First-principles data

reaction Ru(dmbd)(CO)3* + O* → Ru(CO)3* + CH3C(CH2)C(CH2)(CH3)O* on Ru(10-11), dmbd: 2,3-dimethylbutadiene | rev-vdW-DF2 (remark: a much lower path may exist) | TS Ru···C distance (bond cleavage) 3.57 Å | TS C···O distance (bond formation) 1.79 Å | magnitude of the TS imaginary frequency with the slab atoms held fixed 287 1/cm | net Bader charge of the adsorbate at the transition state -1.88 e | zero-point vibrational energy correction to the forward reaction barrier -0.01 eV